First-principles data

According to r2SCAN, CaAuAs [Cmc2_1] (remark: doubtful) has an atomic volume of 22.4 Å^3/atom.
According to r2SCAN+D3(BJ), copper(III) fluoride (CuF3) [C2/m] (ε_biax = -2.4% in the (001) plane) has an a-axis lattice constant of 4.877 angstrom, a unit-cell parameter b of 8.436 angstrom, a density of 4.305 g/cm^3, an average nearest-neighbor distance of 1.884 angstrom, a d_min(Cu–first shell) of 1.884 angstrom and a largest Cu–ligand distance in the first coordination shell of 1.885 angstrom.